formula, symmetry, theory, remark, total energy with respect to the Cmc21-ordered phase [meV atom⁻¹]
InSbTe3, No. 8, HSE06+D3(BJ), doubtful: it includes the strain energy of another functional's geometry, 7.774